Calculations on the $\mathrm{Mg_{Ti}}$–$\mathrm{H_{i}}$ complex in rutile (TiO$_{2}$) (spin-1/2 center with charge 0 and roughly C1 symmetry) with PBEsol on HSE06 geometries (remark: this charge is never the stable one) yield a net spin on all the H atoms of 0.00 electrons, a net spin on all the Mg atoms of 0.00 electrons, a net spin on all the O atoms of 1.09 electrons and a net spin on all the Ti atoms of -0.09 electrons.
Calculations on Zr on Y's site next to interstitial H in cubic Y2O3 in Ia-3 (charge -1, spin 1/2, on the Y site with 6 O at a mean 2.28 Å, about C1 symmetry) with HSE yield a net spin on all the H atoms of 0.00 electrons, a net spin on all the O atoms of 0.36 electrons, a net spin on all the Y atoms of 0.21 electrons and a net spin on all the Zr atoms of 0.43 electrons.
With DD-PBE0 on HSE06 geometries, we obtain for the $\mathrm{Y_{Zr}}$–$\mathrm{H_{i}}$ complex in baddeleyite (ZrO$_{2}$) (spin-1/2 center with charge -1 and roughly C1 symmetry) (remark: this charge is never the stable one) a net spin on all the H atoms of 0.01 electrons, a net spin on all the O atoms of 0.30 electrons, a net spin on all the Y atoms of 0.00 electrons and a net spin on all the Zr atoms of 0.69 electrons.
Calculations on the $\mathrm{W_{Hf}}$–$\mathrm{H_{i}}$ complex in baddeleyite-type HfO$_{2}$ (spin-1 center in the -1 charge state, symmetry close to C1) with r2SCAN on HSE06 geometries yield a net spin on all the H atoms of 0.08 electrons, a net spin on all the Hf atoms of 0.09 electrons, a net spin on all the O atoms of 0.41 electrons and a net spin on all the W atoms of 1.43 electrons.
With PBEsol on HSE06 geometries, we obtain for Mg on Hf's site next to interstitial H in HfZrO4 in Pc (polar orthorhombic phase, Hf and Zr in alternate (001) planes, charge 0, spin 1/2, about C1 symmetry) (remark: this charge is never the stable one) a net spin on all the H atoms of 0.00 electrons, a net spin on all the Hf atoms of -0.01 electrons, a net spin on all the Mg atoms of 0.00 electrons, a net spin on all the O atoms of 1.03 electrons and a net spin on all the Zr atoms of -0.02 electrons.